{"formula": "Rb5AuI4", "sg": "I4/mmm", "xc": "r2SCAN+D3(BJ)", "V/N [Å³/atom]": 48}
{"formula": "In2Ni4Ir2BC", "sg": "I4/mmm", "xc": "HSE06", "V/N [Å³/atom]": 12}
{"formula": "Rh4Cu3Ge2", "sg": "P-3m1", "xc": "r2SCAN", "density of states within about 0.2 eV of the Fermi energy [states/eV per atom]": 0.677}
{"formula": "RbLi2H3", "sg": "Immm", "xc": "PET-MAD-S 1.6 (machine-learned potential)", "enthalpy of formation [eV/atom]": -0.4}
{"formula": "CdBe4S5", "sg": "I-4m2", "xc": "r2SCAN", "enthalpy of formation [eV/atom]": -1.1}
{"formula": "ordered HgSe0.25S0.75", "sg": "P-43m", "xc": "r2SCAN", "V/N [Å³/atom]": 27}
{"formula": "CsCuSe", "sg": "Cmcm", "xc": "r2SCAN", "conduction-band effective mass [m_0]": 0.51}
{"formula": "NiCoNbSi2", "sg": "F222", "xc": "rMS-RPBEl", "density of states within about 0.4 eV of the Fermi energy [states/eV per atom]": 0.516, "degree of spin polarisation around EF [%]": 12.03, "highest spin moment of any atom [μB]": 0.556}